Computed values

We ran MACE-MPA-0 (machine-learned potential) on S incorporated on the N sublattice (SN) (site 2 of 4) in Zr8CN7 (space group P-1) (sublattice concentration 1/14) and found that its ΔE_sub is 1.71 eV.
When Ta substituting for Ti (site 2 of 2) in Ti4Si3Ge (space group Fmmm) (1 in 16) is calculated with PBE (remark: doubtful: it includes the strain energy of another functional's geometry), the ΔE_sub is 0.66 eV.
We ran PBE on Ta incorporated on the Zr sublattice (TaZr) (6-fold site) in Zr2SSe2Te (space group P3m1) (sublattice concentration 1/8) (remark: doubtful: it includes the strain energy of another functional's geometry) and found that its ΔE_sub is 1.62 eV.
We ran SevenNet-l3i5 (machine-learned potential) on N incorporated on the O sublattice (NO) (site 3 of 3) in Sn3GeO8 (space group Immm) (sublattice concentration 1/16) and found that its ΔE_sub is 4.59 eV.
We ran rVV10 on As incorporated on the Te sublattice (AsTe) (site 4 of 4) in Mo4SSe3Te4 (space group P3m1) (sublattice concentration 1/12) and found that its ΔE_sub is 0.47 eV.
When Pb incorporated on the Cu sublattice (PbCu) in CaCuP (space group P6_3/mmc) (sublattice concentration 1/8) is calculated with LDA (remark: doubtful: it includes the strain energy of another functional's geometry), the ΔE_sub is 2.48 eV.
We ran MACE-MPA-0 (machine-learned potential) on In incorporated on the Si sublattice (InSi) in HfPtSi (space group Pnma) (sublattice concentration 1/8) and found that its ΔE_sub is 2.06 eV.
When Al incorporated on the Sn sublattice (AlSn) (site 1 of 3) in Sn3SiGe4 (space group Cm) (sublattice concentration 1/12) is calculated with r2SCAN (remark: doubtful: it includes the strain energy of another functional's geometry), the ΔE_sub is -0.05 eV.
When Si substituting for As (site 4 of 5) in In6As5Sb (space group Pm) (1 in 10) is calculated with PBE (remark: doubtful: it includes the strain energy of another functional's geometry), the ΔE_sub is 1.45 eV.
We ran MACE-MPA-0 (machine-learned potential) on N incorporated on the O sublattice (NO) (site 1 of 3) in tantalum pentoxide (Ta2O5) (space group Pbam) (sublattice concentration 1/20) and found that its ΔE_sub is 4.85 eV.
When Lu substituting for Th in ThBiSe (space group P4/nmm) (1 in 8) is calculated with r2SCAN (remark: doubtful), the ΔE_sub is 0.10 eV.
When Sb incorporated on the Ge sublattice (SbGe) in GeSi7 (space group R3) (sublattice concentration 1/4) is calculated with LDA (remark: doubtful: it includes the strain energy of another functional's geometry), the ΔE_sub is 0.52 eV.
We ran PBE on Pb incorporated on the Al sublattice (PbAl) (4-fold site) in CsAl3 (space group F222) (sublattice concentration 1/18) and found that its ΔE_sub is 0.15 eV.
When Ge incorporated on the C sublattice (GeC) (next to 6 Ta) in TiTa3Al2C2 (space group P3m1) (sublattice concentration 1/8) is calculated with PBEsol, the ΔE_sub is 5.17 eV.
We ran PBE on Bi incorporated on the Ta sublattice (BiTa) in TaMoS4 (space group P-6m2) (sublattice concentration 1/4) (remark: doubtful: it includes the strain energy of another functional's geometry) and found that its ΔE_sub is 5.47 eV.
We ran MACE-MPA-0 (machine-learned potential) on B incorporated on the N sublattice (BN) (next to 6 Zr) in Zr2NbN3 (space group P-3m1) (sublattice concentration 1/12) and found that its ΔE_sub is 1.69 eV.